When Sr₂Fe(BO₃)₂ [C2/m] is calculated with r²SCAN+U, the mean Bader basin volume (Sr) is 15.8 Å³, the mean Bader basin volume (Fe) is 9.6 Å³, the mean Bader basin volume (B) is 1.6 Å³ and the mean Bader basin volume (O) is 13.9 Å³.
When Sr₃Cu₄Au₂ [C2/m] is calculated with r²SCAN, the mean Bader basin volume (Sr) is 19.4 Å³, the mean Bader basin volume (Cu) is 21.9 Å³ and the mean Bader basin volume (Au) is 31.4 Å³.
We ran r²SCAN on Mg6RuTe2 [P-62m] and found that its mean Bader basin volume (Mg) is 7.9 Å³, its mean Bader basin volume (Ru) is 58.0 Å³ and its mean Bader basin volume (Te) is 49.1 Å³.
When SnGeSi2 [I-42d] is calculated with r²SCAN, the mean Bader basin volume (Sn) is 27.8 Å³, the mean Bader basin volume (Ge) is 23.7 Å³ and the mean Bader basin volume (Si) is 22.4 Å³.
When Rb₂BaMgBi₂ [Pmc2₁] is calculated with r²SCAN+rVV10, the mean Bader basin volume (Rb) is 31.7 Å³, the mean Bader basin volume (Ba) is 31.1 Å³, the mean Bader basin volume (Mg) is 11.1 Å³ and the mean Bader basin volume (Bi) is 64.4 Å³.
When ScAuP₂ [P4/nmm] is calculated with r²SCAN, the mean Bader basin volume (Sc) is 10.6 Å³, the mean Bader basin volume (Au) is 17.7 Å³ and the mean Bader basin volume (P) is 20.1 Å³.
We ran r²SCAN+rVV10 on AgPb₂NpS₅ [Cmc2₁] and found that its mean Bader basin volume (Ag) is 20.0 Å³, its mean Bader basin volume (Pb) is 24.6 Å³, its mean Bader basin volume (Np) is 18.1 Å³ and its mean Bader basin volume (S) is 26.1 Å³.
We ran r²SCAN+U on PbMgNiF₆ [P3̄1c] and found that its mean Bader basin volume (Pb) is 22.1 Å³, its mean Bader basin volume (Mg) is 4.5 Å³, its mean Bader basin volume (Ni) is 8.8 Å³ and its mean Bader basin volume (F) is 15.1 Å³.
We ran r²SCAN+U on CrF₂ [P2₁/c] and found that its mean Bader basin volume (Cr) is 11.2 Å³ and its mean Bader basin volume (F) is 14.0 Å³.
We ran r²SCAN+U+rVV10 on Na₆CoBr₆Cl₂ [R3̄m] and found that its mean Bader basin volume (Na) is 9.3 Å³, its mean Bader basin volume (Co) is 11.9 Å³, its mean Bader basin volume (Br) is 39.1 Å³ and its mean Bader basin volume (Cl) is 36.1 Å³.
When CoGaGe [Pnma] is calculated with r²SCAN, the mean Bader basin volume (Co) is 12.0 Å³, the mean Bader basin volume (Ga) is 14.2 Å³ and the mean Bader basin volume (Ge) is 16.9 Å³.
We ran r²SCAN on Ti6PtSb [Pm-3] and found that its mean Bader basin volume (Ti) is 12.9 Å³, its mean Bader basin volume (Pt) is 28.5 Å³ and its mean Bader basin volume (Sb) is 27.5 Å³.
When Ca₂FeAsO₆ [P4mm] is calculated with r²SCAN+U, the mean Bader basin volume (Ca) is 12.2 Å³, the mean Bader basin volume (Fe) is 8.1 Å³, the mean Bader basin volume (As) is 6.5 Å³ and the mean Bader basin volume (O) is 13.4 Å³.
When Ag₄AuBi [Pmma] is calculated with r²SCAN, the mean Bader basin volume (Ag) is 18.4 Å³, the mean Bader basin volume (Au) is 21.6 Å³ and the mean Bader basin volume (Bi) is 26.7 Å³.
We ran r²SCAN on AcNpPO₂ [Cmcm] and found that its mean Bader basin volume (Ac) is 22.3 Å³, its mean Bader basin volume (Np) is 18.4 Å³, its mean Bader basin volume (P) is 28.1 Å³ and its mean Bader basin volume (O) is 13.9 Å³.
We ran r²SCAN+rVV10 on C11H11IN4O [P-1] and found that its mean Bader basin volume (C) is 9.0 Å³, its mean Bader basin volume (H) is 5.7 Å³, its mean Bader basin volume (O) is 16.5 Å³, its mean Bader basin volume (N) is 12.8 Å³ and its mean Bader basin volume (I) is 56.8 Å³.
We ran r²SCAN+rVV10 on La7Fe2Bi3 [Cmmm] and found that its mean Bader basin volume (La) is 25.4 Å³, its mean Bader basin volume (Fe) is 18.2 Å³ and its mean Bader basin volume (Bi) is 45.8 Å³.
When CuAu-ordered CuAlSe₂ [P4̄m2] is calculated with r²SCAN+rVV10, the mean Bader basin volume (Cu) is 14.1 Å³, the mean Bader basin volume (Al) is 5.8 Å³ and the mean Bader basin volume (Se) is 32.6 Å³.
We ran r²SCAN on Ag₇Al₃ [Pm] and found that its mean Bader basin volume (Ag) is 18.4 Å³ and its mean Bader basin volume (Al) is 12.5 Å³.
When Y₃Os [Pnma] is calculated with r²SCAN, the mean Bader basin volume (Y) is 21.8 Å³ and the mean Bader basin volume (Os) is 41.9 Å³.
We ran r²SCAN on CsPdCr2O8 [P-3] and found that its mean Bader basin volume (Cs) is 34.7 Å³, its mean Bader basin volume (Pd) is 11.8 Å³, its mean Bader basin volume (Cr) is 7.4 Å³ and its mean Bader basin volume (O) is 16.1 Å³.
We ran r²SCAN on VCr3Ir4 [I4/mmm] and found that its mean Bader basin volume (V) is 8.7 Å³, its mean Bader basin volume (Cr) is 9.6 Å³ and its mean Bader basin volume (Ir) is 18.0 Å³.
We ran r²SCAN on Zn₂Ti₂SnO₇ [Cmc2₁] and found that its mean Bader basin volume (Zn) is 10.5 Å³, its mean Bader basin volume (Ti) is 8.4 Å³, its mean Bader basin volume (Sn) is 20.6 Å³ and its mean Bader basin volume (O) is 15.1 Å³.
We ran r²SCAN+rVV10 on SnSb₇ [Pm] and found that its mean Bader basin volume (Sn) is 27.6 Å³ and its mean Bader basin volume (Sb) is 30.9 Å³.
When Zr₅TaRh₆ [C2/m] is calculated with r²SCAN, the mean Bader basin volume (Zr) is 13.8 Å³, the mean Bader basin volume (Ta) is 13.3 Å³ and the mean Bader basin volume (Rh) is 21.9 Å³.
When LaFeSn [P4/nmm] is calculated with r²SCAN, the mean Bader basin volume (La) is 25.9 Å³, the mean Bader basin volume (Fe) is 16.6 Å³ and the mean Bader basin volume (Sn) is 33.9 Å³.
When LaFeSn₃ [I4mm] is calculated with r²SCAN, the mean Bader basin volume (La) is 24.7 Å³, the mean Bader basin volume (Fe) is 16.2 Å³ and the mean Bader basin volume (Sn) is 27.8 Å³.
When Ti₈ON₇ [Fm3̄m] is calculated with r²SCAN, the mean Bader basin volume (Ti) is 7.8 Å³, the mean Bader basin volume (O) is 11.1 Å³ and the mean Bader basin volume (N) is 11.3 Å³.
We ran r²SCAN on V₂Se [C2/m] and found that its mean Bader basin volume (V) is 12.6 Å³ and its mean Bader basin volume (Se) is 22.6 Å³.
When LiTa₃B₈ [P6/mmm] is calculated with r²SCAN, the mean Bader basin volume (Li) is 3.3 Å³, the mean Bader basin volume (Ta) is 11.2 Å³ and the mean Bader basin volume (B) is 9.2 Å³.
When YCu₄Au [F4̄3m] is calculated with r²SCAN, the mean Bader basin volume (Y) is 13.7 Å³, the mean Bader basin volume (Cu) is 13.2 Å³ and the mean Bader basin volume (Au) is 21.9 Å³.
We ran r²SCAN on In [P4132] and found that its mean Bader basin volume (In) is 27.1 Å³.